DFT results

Compound; Symmetry; Case; Theory; Remark; Result
monoclinic potassium hafnium copper sulfide (K2HfCu2S4); C2/m; -; r2SCANh; -; theoretical smallest direct gap 0.984 eV
ZrPd2O6; P-31m; -; r2SCAN; -; energy of formation -1.55 eV/atom
monoclinic barium bismuth tantalum oxide (Ba2BiTaO6); C2/m; -1.5% biaxial strain in the (010) plane; GLLB-SC; doubtful; mean electron mass 0.58 m_e
Pb2HfO4; I4/mmm; at 15 GPa; revPBE0; -; theoretical band gap 3.40 eV
tetragonal neptunium iron silicide (NpFe2Si2); I4/mmm; +4.5% biaxial strain in the (001) plane; r2SCAN; doubtful: the cell isn't fully relaxed; theoretical band gap 0.00 eV
tetragonal Ti5RuFe4 intermetallic; P4/mmm; +1.6% uniaxial strain along [110]; r2SCAN; -; "density of states within about 0.2 eV of the Fermi level 0.203 states/eV per atom; energy relative to the unstrained cell 2.513 meV/atom; uniaxial stress, positive in tension 4.219 GPa"
monoclinic K2TeBr4I2; C2/m; -2% biaxial strain in the (010) plane; vdW-DF-cx; -; theoretical smallest direct gap 2.134 eV
In2Al4P3Sb3; P-4m2; on the lattice of Ga2Al4P3Sb3; N12-SX; -; theoretical band gap 1.16 eV
trigonal LaHfSbO6; P312; +0.5% biaxial strain in the (11-20) plane; MS1; -; "median energy of the optical transitions 9.095 eV; energy relative to the unstrained cell 0.325 meV/atom; mean in-plane stress, positive in tension 0.958 GPa"
Cr3Co; Cmcm; -; PET-OMat-S (machine-learned potential); without LO-TO splitting; top optical phonon 316 cm-1
YIrAgAl5; C2/m; -1% uniaxial strain along [010]; PBEsol; -; volume 17.9 Å³/atom
tetragonal Al4BSb5; I-4m2; -; r2SCAN; -; hole mass (harmonic mean over directions) 0.185 m_e
tetragonal strontium lithium germanide (SrLi4Ge3); P4/mmm; -; MACE-MPA-0 (machine-learned potential); -; lowest optical phonon at the zone centre (negative if imaginary) 64.56 cm⁻¹
Ir7Ni; Fm-3m; +3% uniaxial strain along [110]; r2SCAN; -; net moment 0.32 μB/atom
Li2SnF6; R3; -; TASK; -; mean electron mass 1.30 m_e
orthorhombic Na4Si3Ge; Pmm2; +1% biaxial strain in the (010) plane; r2SCAN; -; "lattice constant a 3.861 Å; lattice constant b 4.668 Å; lattice constant c 10.77 Å; density 2.129 g/cm³; mean distance to the nearest neighbour 2.736 Å; shortest distance from Na to its first shell of neighbours 3.115 Å"
rhombohedral ScGe2BiS5; R3m; -; r2SCAN+rVV10; -; energy of formation -0.82 eV/atom
monoclinic scandium tantalum sulfide (ScTaS4); P2/m; +2.4% biaxial strain in the (100) plane; rVV10; -; "energy relative to the unstrained cell 11.36 meV/atom; mean in-plane stress, positive in tension 3.401 GPa"
monoclinic La4IrRh3Au2 intermetallic; Cm; -; HSE06; -; theoretical band gap 0.00 eV
Li2PbSnS2Se2; P-42m; P2 order with 67% unlike pairs; PBEsol; -; volume 23.0 Å³/atom
Y4SnPTe2; P2/m; P2/m order with 46% unlike pairs; r2SCAN; -; "lattice constant a 7.415 Å; lattice constant b 4.267 Å; lattice constant c 7.521 Å; density 5.617 g/cm³; mean distance to the nearest neighbour 2.964 Å"
rhombohedral Ga3Al4P6As; R3m; -; PBEsol; -; volume 20.6 Å³/atom
tetragonal mercury cadmium sulfide (HgCd4S5); I-4; -; HSE06; -; volume 25.7 Å³/atom
Tl2SnF2Cl4; C2/m; -; HSE06; -; theoretical smallest direct gap 4.493 eV
rhombohedral TaMoCo3Cu intermetallic; R3m; -; LDA; doubtful; volume 11.8 Å³/atom
AgGaTe2; I-42d; +1% uniaxial strain along [110]; HSE06; -; mean transverse strain -0.317 %
trigonal Mg2Hg4SSe5; P3m1; -1% biaxial strain in the (0001) plane; HSE06; -; theoretical band gap 0.44 eV
NiPtCuAl3; Pmm2; -; PBEsol+DMFT; -; "largest lasting moment of a d shell in the paramagnet 0.241 μB; largest instantaneous moment of a d shell 0.987 μB; mass enhancement of the quasiparticles 1.410"
As2SeS2O2; C2/c; -; r2SCAN+D3(BJ); -; volume 19.2 Å³/atom
Al6TeSe2S3; P3m1; on the lattice of Ga6TeSe2S3; rev-vdW-DF2; -; median energy of the optical transitions 4.969 eV
orthorhombic Hf4TiW intermetallic; Amm2; -; PET-OMat-S (machine-learned potential); -; volume 20.4 Å³/atom
rhombohedral barium aluminum lead oxide (BaAl2PbO6); R-3; -; PBEsol; -; hole mass (harmonic mean over directions) 1.614 m_e